With DFT-PBEsol, we obtain for layered LiMoO2 in R-3m a density of states within about 0.2 eV of the Fermi level of 0.241 states/eV per atom and a mean Fermi velocity of 6.602 10⁵ m/s.
With DFT-r2SCAN, we obtain for the Pt-Al-Sn compound PtAlSn in F4̄3m, no. 216 a density of states within about 0.2 eV of the Fermi level of 0.320 states/eV per atom, a mean Fermi velocity of 10.39 10⁵ m/s, a Drude plasma energy (mean over directions) of 7.212 eV and a resistivity times mean free path, ρλ (mean over directions) of 10.76 10⁻¹⁶ Ω m².
Calculations on BaVNiSb₂ (barium vanadium nickel antimonide) in I4̄m2, no. 119 with DFT-r2SCAN yield a density of states within about 0.2 eV of the Fermi level of 0.482 states/eV per atom, a spin polarisation near the Fermi level of 8.85 % and a largest spin moment on one atom of 2.055 μB.
Calculations on ordered Rb₀.₅K₁.₅N₂F in Cm, no. 8 (at 15 GPa) with r²SCAN+SOC yield a density of states within about 0.2 eV of the Fermi level of 0.326 states/eV per atom.
With r²SCAN+SOC, we obtain for NbRhPtPd in I-4m2 a density of states within about 0.2 eV of the Fermi level of 0.622 states/eV per atom and a mean Fermi velocity of 3.692 10⁵ m/s.
With DFT (LDA), we obtain for HfTiSi in I4/mmm a density of states within about 0.2 eV of the Fermi level of 0.884 states/eV per atom.
Calculations on Hf₂WS₃Te₃ in P3m1, no. 156 with rVV10+SOC yield a density of states within about 0.2 eV of the Fermi level of 0.355 states/eV per atom.
Calculations on Hf2TiS2Se4 in P3m1 (-4.5% biaxial strain in the (0001) plane) with DFT-PBEsol yield a density of states within about 0.2 eV of the Fermi level of 0.200 states/eV per atom.
Calculations on AuGeAs₂ in C2/m, no. 12 (+1% biaxial strain in the (100) plane) with DFT (LDA) yield a density of states within about 0.2 eV of the Fermi level of 0.329 states/eV per atom and a mean Fermi velocity of 8.791 10⁵ m/s.
With optB88-vdW, we obtain for SrPbCu₂O₂S₂ in P3m1, no. 156 a density of states within about 0.2 eV of the Fermi level of 0.833 states/eV per atom.
Calculations on RuCoPbO₆ (ruthenium cobalt lead oxide) in P312, no. 149 (at 4 GPa) with v2-sregTM yield a density of states within about 0.2 eV of the Fermi level of 0.464 states/eV per atom, a spin polarisation near the Fermi level of 24.15 % and a largest spin moment on one atom of 1.594 μB.
With MS-PBEl, we obtain for FeCuS (iron copper sulfide) in P4/nmm, no. 129 a density of states within about 0.2 eV of the Fermi level of 0.443 states/eV per atom.
Calculations on the Ni-Zn-Ga compound Ni₃Zn₃Ga in R3̄m, no. 166 with vdW-DF-C09 (remark: doubtful) yield a density of states within about 0.2 eV of the Fermi level of 0.332 states/eV per atom.
Calculations on BaAg₂P₂ (barium silver phosphide) in I4/mmm, no. 139 (on the lattice of BaCu2P2) with TM yield a density of states within about 0.2 eV of the Fermi level of 0.463 states/eV per atom.
With DFT-PBEsol, we obtain for the Au-Pd-Cu-In compound Au₂PdCuIn₂ in P4̄m2, no. 115 a density of states within about 0.2 eV of the Fermi level of 0.360 states/eV per atom, an elastic constant C11 of 103.1 GPa, an elastic constant C12 of 110.0 GPa, an elastic constant C13 of 96.42 GPa, an elastic constant C33 of 148.8 GPa and an elastic constant C44 of 35.12 GPa.
Calculations on ordered TaW₀.₅Mo₀.₅ in F4̄3m, no. 216 with HSEsol yield a density of states within about 0.2 eV of the Fermi level of 0.633 states/eV per atom and a mean Fermi velocity of 7.673 10⁵ m/s.
With WC, we obtain for CoGaF6 in R-3 a density of states within about 0.2 eV of the Fermi level of 0.794 states/eV per atom, a spin polarisation near the Fermi level of -100 % and a largest spin moment on one atom of 3.082 μB.
With vdW-DF3-opt1, we obtain for hcp aluminium in P6₃/mmc, no. 194 a density of states within about 0.2 eV of the Fermi level of 0.412 states/eV per atom and a mean Fermi velocity of 15.37 10⁵ m/s.
With DFT-r2SCAN, we obtain for ordered Sn₀.₄Si₀.₂Ge₀.₄ in R3m, no. 160 a density of states within about 0.2 eV of the Fermi level of 0.071 states/eV per atom.
Calculations on the Pt-Ag-Cu compound PtAgCu₆ in P4/mmm, no. 123 with AM05 yield a density of states within about 0.2 eV of the Fermi level of 0.267 states/eV per atom.
With DFT-PBEsol, we obtain for HfTiAsP in P63mc a density of states within about 0.2 eV of the Fermi level of 0.286 states/eV per atom, a shear modulus (Hill average) of 90.03 GPa, a Young's modulus (Hill average) of 223.1 GPa, an elastic constant C11 of 223.1 GPa, an elastic constant C12 of 88.66 GPa and an elastic constant C13 of 103.5 GPa.
With HSE12s, we obtain for LaRu₂Si₂N in I4/mmm, no. 139 a density of states within about 0.2 eV of the Fermi level of 0.136 states/eV per atom, a shear modulus (Hill average) of 72.30 GPa, a Young's modulus (Hill average) of 193.0 GPa, an elastic constant C11 of 282.0 GPa, an elastic constant C12 of 130.2 GPa and an elastic constant C13 of 162.5 GPa.
With DFT-r2SCAN, we obtain for the Ti-Rh-Cu-Ga compound TiRhCuGa in F4̄3m, no. 216 (-2.4% biaxial strain in the (111) plane) a density of states within about 0.2 eV of the Fermi level of 0.732 states/eV per atom, a mean Fermi velocity of 3.048 10⁵ m/s, an energy relative to the unstrained cell of 15.64 meV/atom and a mean in-plane stress, positive in tension of -7.412 GPa.
Calculations on the Au-Zn compound Au₃Zn₂ in I4/mmm, no. 139 with DFT-r2SCAN yield a density of states within about 0.2 eV of the Fermi level of 0.239 states/eV per atom.